DFT (r2SCAN) run on MoB (I41/amd), at 600 K finished: median mean free path Λ of thermal energy carriers = 39 nm, median group velocity of heat-carrying phonons = 3.8 km/s, median τph (heat carriers) = 11 ps
r2SCAN+U run on clinopyroxene NaCrGe2O6, at T = 300 K finished: κph ∥ a = 3.9 W/mK, lattice thermal conductivity along [010] = 4.1 W/mK, κL along c = 5.8 W/mK
r2SCAN+rVV10 run on As1 La1 Sr1 Te1 (No. 160), at T = 600 K finished: intragrain lattice thermal conductivity along a for a grain size of 100 nm = 2.6 W/mK, single-grain lattice thermal conductivity κl (b axis, 100 nm grain) = 2.6 W/mK, c-axis lattice thermal conductivity of a single 100 nm grain = 2.2 W/mK
r2SCAN with spin–orbit coupling run on zirconium trisulfide (ZrS3) (No. 11), p-type conduction finished: Seebeck coefficient α for a doping density of 1e+18/cm³ at 900 K = 777 μV K⁻¹, Seebeck coefficient α for a doping density of 1e+19/cm³ at 900 K = 583 μV K⁻¹, Seebeck coefficient α for a doping density of 1e+20/cm³ at 900 K = 386 μV K⁻¹, Seebeck coefficient α for a doping density of 1e+21/cm³ at 900 K = 198 μV K⁻¹
DFT (r2SCAN) run on Bi2 O5 Ti1 (No. 36) (remark: without LO-TO splitting) finished: top zone-centre optical mode = 863 cm-1
DFT (r2SCAN) run on BaV2O6 (C2/m) (remark: has imaginary modes) finished: most negative phonon frequency = -34 cm-1, maximum phonon frequency = 1040 cm-1, ωLO,max at Γ = 1038 cm-1
HSE06 with spin–orbit coupling run on BaAu2Te2 (I41/amd) finished: electrical conductivity per relaxation time σ/τ of the undoped material at 900 K = 0.00022 ×10¹⁸ per Ω m s
r2SCAN+U run on Cr4 Cu1 Se8 Ti1 (No. 216) (remark: without LO-TO splitting) finished: top zone-centre optical mode = 283 cm-1
hybrid DFT (HSE06) run on Bi1 O3 Sr1 (No. 146) finished: ε∞ = 4.28, refractive index = 2.07, birefringence δ = 0.241, reflectivity below the band gap = 0.121, electronic contribution to the polarizability = 10.2 Å³ per formula unit
DFT (r2SCAN) run on alpha-quartz-type aluminum phosphate finished: max. longitudinal piezo coefficient e = 0.16 C m⁻², longitudinal piezoelectric d constant maximised over direction = 3.1 pC/N, maximum shear piezoelectric coefficient d = 6.3 pC/N, abs(dh) = 0.0 pC/N, longitudinal g_max = 76.7 mV m/N, maximum piezoelectric coupling k² for the thickness mode = 1.0 %
r2SCAN and r2SCAN+rVV10 run on pertechnetyl fluoride (TcO3F) (No. 14) finished: ε(0) = 7.1
DFT (r2SCAN) run on D022 TaNi3 (I4/mmm) finished: plasma frequency = 4.3 eV, rms Fermi velocity = 0.49 ×10⁶ m/s, logarithmic average phonon frequency ω_log = 20 meV, ħω̄_2 = 22 meV, electron-phonon coupling constant λ times mean square phonon energy = 79 meV², median phonon energy weighted by α²F(ω)/ω = 22 meV
r2SCAN with spin–orbit coupling run on monoclinic GaTe (C2/m) finished: thermoelectric power of the undoped crystal at 600 K = -315 μV K⁻¹, thermoelectric power of the undoped crystal at 900 K = -195 μV K⁻¹
DFT (r2SCAN) run on Er2O2(CN2) (P-3m1) finished: root mean square atomic displacement (Er, ∥ c, 298 K) = 0.066 Å, r.m.s. amplitude of thermal vibration of Er transverse to the c-axis at T = 298 K = 0.068 Å, root mean square atomic displacement (C, ∥ c, 298 K) = 0.071 Å, r.m.s. amplitude of thermal vibration of C transverse to the c-axis at T = 298 K = 0.087 Å, root mean square atomic displacement (O, ∥ c, 298 K) = 0.077 Å, r.m.s. amplitude of thermal vibration of O transverse to the c-axis at T = 298 K = 0.076 Å
HSE06 with spin–orbit coupling run on As1 Ru1 Ta1 (No. 216), negative charge carriers (e⁻) finished: peak thermoelectric power factor per relaxation time at 300 K for a thermopower magnitude of 100 μV/K or more = 9.2 ×10¹⁰ W/(m K² s), peak thermoelectric power factor per relaxation time at 600 K for a thermopower magnitude of 100 μV/K or more = 51 ×10¹⁰ W/(m K² s)
DFT (r2SCAN) run on indium tellurate (In2TeO6) (No. 58), at T = 600 K finished: cubic anharmonicity of the forces at classical thermal amplitudes as a percentage of the harmonic term = 19, Γ_4ph as a percentage of Γ_total for heat-carrying phonons = 8, coherences' conductivity κC as a percentage of total lattice thermal conductivity = 7
DFT (r2SCAN) run on Ca6 F1 N1 Si2 (No. 225) (remark: has imaginary modes; without LO-TO splitting) finished: top zone-centre optical mode = 475 cm-1
r2SCAN+U run on Ni2Co(PO4)2 (P21) finished: single-axis rms displacement u_rms (Ni, 298 K) = 0.072 Å, single-axis rms displacement u_rms (Co, 298 K) = 0.074 Å, single-axis rms displacement u_rms (P, 298 K) = 0.064 Å, single-axis rms displacement u_rms (O, 298 K) = 0.081 Å
DFT (r2SCAN) run on cadmium sulfide (CdS) (No. 186) finished: large-polaron binding energy for holes = 48 meV, Fröhlich polaron binding energy Ep (electron) = 20 meV
r2SCAN+U run on GeVO4 (Cmmm) finished: average second-order on-site IFC of Ge atoms = 382 N/m, average second-order on-site IFC of V atoms = 359 N/m, average second-order on-site IFC of O atoms = 263 N/m
DFT (r2SCAN) run on Mg1 Nb1 O6 Ta1 (No. 18) finished: C11 = 285 GPa, C12 = 120 GPa, C13 = 85.8 GPa, C22 = 239 GPa, C23 = 111 GPa, C33 = 227 GPa
DFT (r2SCAN) run on ScInF6 (R-3) finished: calculated bandgap = 6.91 eV
r2SCAN+rVV10 run on Cd1 Hg2 Mg1 S4 (No. 121), at T = 300 K finished: intragrain lattice thermal conductivity along a for a grain size of 100 nm = 0.93 W/mK, single-grain lattice thermal conductivity κl (b axis, 100 nm grain) = 0.93 W/mK, c-axis lattice thermal conductivity of a single 100 nm grain = 0.49 W/mK
DFT (r2SCAN) run on Cr1 N2 Zn1 (No. 33) finished: single-axis rms displacement u_rms (Zn, 298 K) = 0.078 Å, single-axis rms displacement u_rms (Cr, 298 K) = 0.064 Å, single-axis rms displacement u_rms (N, 298 K) = 0.073 Å